Calculated properties

With DD-RSH-CAM, we obtain for K on In's site in InAl3P4 (space group P-43m) (an ordered alloy) a nearest-neighbor K-P distance (charge state +3) of 3.03 Å, an off-center displacement of K (charge state +3) of 0.95 Å, a nearest-neighbor K-P distance (charge state +1) of 2.84 Å, an off-center displacement of K (charge state +1) of 0.60 Å, a nearest-neighbor K-P distance (charge state 0) of 2.80 Å and an off-center displacement of K (charge state 0) of 0.57 Å.